1. amorphous InGaZnO4 of low density (5.53 g/cm³), O atom (bonded to 1 In, 1 Ga and 2 Zn; 3.13 Å from the defect) at an O vacancy (charge +2; the missing O was bonded to 3 In and 1 Zn; nearest metals In at 2.2 Å, In at 2.4 Å, In at 2.8 Å, In at 3.3 Å and Zn at 3.5 Å): HSE06 on r2SCAN geometries (remark: such values missed their lab check; a learned potential made the glass; includes a lasting rearrangement of the glass) ¹⁷O QCC (C_Q) 4.42 MHz